formula; case; theory; remark; ΔH(298 K) of reaction [eV]
reaction Rh(acac)(cod)(g) + 3/4 AlH3(N(CH3)3)(g) → Rh(s) + 3/4 AlH3(g) + CH2CO(g) + 23/4 C2H4(g) + 3/4 HCN(g) + CO(g); acac: acetylacetonate, cod: 1,5-cyclooctadiene; CCSD(T) with measured sublimation enthalpies; -; 6.58
the reaction Ru(dmpd)2(g) + 3/2 CH3OH(g) → Ru(s) + 7 C2H4(g) + 3/2 CO(g); dmpd: 2,4-dimethylpentadienyl; ωB97M(2) with measured sublimation enthalpies; the same calculation in ωB97M-V missed its lab check; 4.32
Mo(s) formation from MoO2Br2(g) and 3 CH3OH(g) with 3 HCHO(g), 2 HBr(g) and 2 H2O(g) as by-products; -; ωB97M(2) with measured sublimation enthalpies; the same calculation in ωB97M-V missed its lab check; 2.95
reaction Ir(EtCp)(CO)2(g) + 1/2 H2O2(g) → Ir(s) + cyclo[C(CHCH3)CHCHCHCH](g) + 2 CO(g) + H2O(g); -; CCSD(T) with measured sublimation enthalpies; -; 0.27
the reaction Ni(Me-amd)2(g) + 2/3 Si3H8(g) → NiSi2(s) + 2 HMe-amd(g) + 5/3 H2(g); HMe-amd: N,N'-dimethylacetamidine, Me-amd: N,N'-dimethylacetamidinate; CCSD(T) with measured sublimation enthalpies and rev-vdW-DF2's formation energy of the solid; -; -2.64
reaction TiCpCl3(g) + 7/4 Si2H6(g) → TiSi2(s) + 3/2 SiCl2(g) + 5/2 C2H4(g) + 11/4 H2(g); -; CCSD(T) with measured sublimation enthalpies and rev-vdW-DF2's formation energy of the solid; -; 1.94
the reaction W(C6H6)2(g) + 2 SiCl4(g) + 4 H2(g) → WSi2(s) + 2 C6H6(g) + 8 HCl(g); -; ωB97M(2) with measured sublimation enthalpies and rev-vdW-DF2's formation energy of the solid; the same calculation in ωB97M-V missed its lab check; 3.24
reaction Pt(CH3)2(cod)(g) + SiH3CH3(g) → PtSi(s) + 11/2 C2H2(g) + 13/2 H2(g); cod: 1,5-cyclooctadiene; CCSD(T) with measured sublimation enthalpies and rev-vdW-DF2's formation energy of the solid; -; 10.78